Calculated properties

Crystal & Symmetry & Case & Method & Result \\
\hline
LaCu3As2 & P-3m1 & - & r2SCAN meta-GGA & mean atomic volume 17 Å³ per atom \\
CuInCr$_{4}$Se$_{8}$ & F$\bar{4}$3m, cubic & moments at tetrahedral angles & GGA-PBEsol & average nearest-neighbor distance ⟨d$_{NN}$⟩ 2.483 Å \\